DFT results

* tetragonal (P42/nmc) ZrO2 with Se on 6.25% of the anion sites, supercell of Zr<sub>32</sub>O<sub>60</sub>Se<sub>4</sub>, σ<sub>ij</sub> = 0 for all components: r²SCAN+rVV10 (remark: the tetragonal cell is distorted, and is tetragonal only on average) density 6.024 g/cm³
* monoclinic Hf<sub>0.5</sub>Zr<sub>0.5</sub>O<sub>2</sub> of space group P21/c doped with Al (6.25% of cation sites) and Sc (6.25% of cation sites), compensated by vacancies on 3.12% of O sites, stress-free, Hf<sub>14</sub>Zr<sub>14</sub>Al<sub>2</sub>Sc<sub>2</sub>O<sub>62</sub> SQS supercell, one configuration: r²SCAN+rVV10 density 7.471 g/cm³, effective polar phonon frequency 346 cm-1
* IrSi (iridium monosilicide) in Pnma, No. 62, anti-site disordering, LRO parameter 0.90, ordered = 1, random = 0: DFT-PBEsol (remark: a cell changed shape, which a film might not allow) density 12.8 g/cm³, volume change from the perfect crystal with as many sites (uncertain by 0.5 points or more) 1.6 %
* Si-doped tetragonal Hf<sub>0.5</sub>Zr<sub>0.5</sub>O<sub>2</sub> (P42/nmc) with 12.5% of the cation sites substituted, stress-free, Hf<sub>14</sub>Zr<sub>14</sub>Si<sub>4</sub>O<sub>64</sub> SQS supercell, one configuration: r²SCAN+rVV10 (remark: the tetragonal cell is distorted, and is tetragonal only on average) density 7.713 g/cm³
* P21/c monoclinic phase of HfO<sub>2</sub> with Yb dopants at 12.5% of cation sites and charge-neutralizing O vacancies at 3.12% of sites, stress-free, Hf<sub>28</sub>Yb<sub>4</sub>O<sub>62</sub> SQS supercell, one configuration: r²SCAN+rVV10 density 9.930 g/cm³, effective polar phonon frequency 342 cm-1
* Pca2₁ HfO<sub>2</sub> with 6.25% Ti on the cation sites, (111)-oriented film at -1% biaxial strain, single Hf<sub>30</sub>Ti<sub>2</sub>O<sub>64</sub> special quasirandom structure: r²SCAN+rVV10 density 10.366 g/cm³, effective polar phonon frequency 313 cm-1
* P42/nmc-phase ZrO<sub>2</sub> with 12.5% Ce on the cation sublattice, dopants filling neighbouring cation planes one by one, the planes normal to the c axis of the polar phase, supercell of Zr<sub>28</sub>Ce<sub>4</sub>O<sub>64</sub>, σ<sub>ij</sub> = 0 for all components: r²SCAN+rVV10 density 6.240 g/cm³, effective polar phonon frequency 213 cm-1
* glassy TiSi, NM calculation: RPBE on rescaled r²SCAN cells (remark: not checked against measurements; a learned potential made the glass) density 4.07 g/cm³
* zirconium-doped wurtzite Al<sub>0.75</sub>Sc<sub>0.25</sub>N (6.25% of the cation sites) with 2.08% compensating cation vacancies, (0001)-oriented film at +2% biaxial strain, single Al<sub>32</sub>Sc<sub>12</sub>Zr<sub>3</sub>N<sub>48</sub> special quasirandom structure: r²SCAN+rVV10 density 3.494 g/cm³, effective polar phonon frequency (perpendicular to c) 585 cm-1, effective polar phonon frequency (along c) 422 cm-1
* wurtzite GaN with Mg on 12.5% of the cation sites and Ti on 12.5% of the cation sites, stress-free, one quasi-random Ga36Mg6Ti6N48 cell: r²SCAN+rVV10 density 5.393 g/cm³, effective polar phonon frequency (perpendicular to c) 543 cm-1, effective polar phonon frequency (along c) 503 cm-1
* HfO<sub>2</sub>, tetragonal, S.G. P42/nmc, polar-phase (011) in-plane lattice, ε<sub>∥</sub> = -3%, this phase in its lowest-energy epitaxial orientation: r²SCAN+rVV10 (remark: the tetragonal cell is distorted, and is tetragonal only on average) density 10.133 g/cm³, effective polar phonon frequency 333 cm-1
* ZrO<sub>2</sub> with the monoclinic P21/c crystal structure, polar-phase (001) in-plane lattice, ε<sub>∥</sub> = +1%, this phase in its lowest-energy epitaxial orientation: r²SCAN+rVV10 density 5.813 g/cm³, effective polar phonon frequency 339 cm-1
* wurtzite Zn0.67Mg0.33O with Al on 4.17% of the cation sites and compensating vacancies on 2.08% of the cation sites, stress-free, one quasi-random Zn29Mg16Al2O48 cell: r²SCAN+rVV10 density 4.618 g/cm³, effective polar phonon frequency (perpendicular to c) 440 cm-1, effective polar phonon frequency (along c) 395 cm-1
* polar orthorhombic (Pca21) ZrO2 with Al on 6.25% of the cation sites, Ga on 6.25% of the cation sites and compensating vacancies on 3.12% of the O sites, stress-free, one quasi-random Zr28Al2Ga2O62 cell: r²SCAN+rVV10 (remark: the polar phase is strongly distorted) density 5.783 g/cm³, effective polar phonon frequency 278 cm-1
* t-phase Hf<sub>0.5</sub>Zr<sub>0.5</sub>O<sub>2</sub> (P42/nmc) with 3.12% Sr (cation-site basis) and 1.56% compensating O vacancies (O-site basis), lattice-matched to the polar phase's (111) plane under -3% biaxial strain, own minimum-energy orientation, cation disorder from a single Zr<sub>16</sub>Hf<sub>15</sub>SrO<sub>63</sub> SQS: r²SCAN+rVV10 (remark: the tetragonal cell is distorted, and is tetragonal only on average) density 7.971 g/cm³, effective polar phonon frequency 292 cm-1
* monoclinic (P21/c) HfO2 with Mg on 3.12% of the cation sites and compensating vacancies on 1.56% of the O sites, clamped to the polar phase's (001) plane at +2% biaxial strain, in its own lowest orientation, one quasi-random Hf31MgO63 cell: r²SCAN+rVV10 density 9.917 g/cm³, effective polar phonon frequency 345 cm-1
* m-phase HfO<sub>2</sub> (P21/c) containing aluminum at 3.12% and tantalum at 3.12% of all cations, stress-free, Hf<sub>30</sub>AlTaO<sub>64</sub> SQS supercell, one configuration: r²SCAN+rVV10 density 10.047 g/cm³, effective polar phonon frequency 344 cm-1
* t-phase Hf<sub>0.5</sub>Zr<sub>0.5</sub>O<sub>2</sub> (P42/nmc) with 12.5% Y (cation-site basis) and 3.12% compensating O vacancies (O-site basis), lattice-matched to the polar phase's (001) plane under +2% biaxial strain, own minimum-energy orientation, cation disorder from a single Hf<sub>14</sub>Zr<sub>14</sub>Y<sub>4</sub>O<sub>62</sub> SQS: r²SCAN+rVV10 (remark: the tetragonal cell is distorted, and is tetragonal only on average) density 7.557 g/cm³, effective polar phonon frequency 247 cm-1
* tetragonal (P42/nmc) HfO2 with Sc on 6.25% of the cation sites and compensating vacancies on 1.56% of the O sites, clamped to the polar phase's (001) plane at 0% biaxial strain, in its own lowest orientation, one quasi-random Hf30Sc2O63 cell: r²SCAN+rVV10 (remark: the tetragonal cell is distorted, and is tetragonal only on average) density 10.072 g/cm³, effective polar phonon frequency 256 cm-1
* NiSi2 in Fm-3m, randomly placed P atoms on Si sites, 2.9 per 100 lattice sites, or 4% of the Si sites: DFT-PBEsol density 4.87 g/cm³, volume change from the perfect crystal with as many sites (uncertain by 0.5 points or more) 0.1 %
* VSi<sub>2</sub> (vanadium disilicide) in P6<sub>2</sub>22, No. 180, V randomly substituted for Si, concentration 5% on the silicon sublattice, 3.2 per 100 sites overall: DFT-PBEsol density 4.84 g/cm³, volume change from the perfect crystal with as many sites (uncertain by 0.5 points or more) 0.3 %
* 3.12 cat.% Gd + 3.12 cat.% Sc co-doped tetragonal HfO<sub>2</sub> (P42/nmc) with compensating O vacancies on 1.56% of O sites, stress-free, Hf<sub>30</sub>GdScO<sub>63</sub> SQS supercell, one configuration: r²SCAN+rVV10 (remark: the tetragonal cell is distorted, and is tetragonal only on average) density 10.243 g/cm³, effective polar phonon frequency 219 cm-1
* wurtzite AlN with 33.3% Zn and 16.7% Ta on the cation sublattice, stress-free, Al<sub>24</sub>Zn<sub>16</sub>Ta<sub>8</sub>N<sub>48</sub> SQS supercell, one configuration: r²SCAN+rVV10 density 5.788 g/cm³, effective polar phonon frequency (perpendicular to c) 557 cm-1, effective polar phonon frequency (along c) 305 cm-1
* Sn-doped tetragonal HfO<sub>2</sub> (P42/nmc) with 6.25% of the cation sites substituted, lattice-matched to the polar phase's (111) plane under 0% biaxial strain, own minimum-energy orientation, cation disorder from a single Hf<sub>30</sub>Sn<sub>2</sub>O<sub>64</sub> SQS: r²SCAN+rVV10 (remark: the tetragonal cell is distorted, and is tetragonal only on average) density 10.289 g/cm³, effective polar phonon frequency 172 cm-1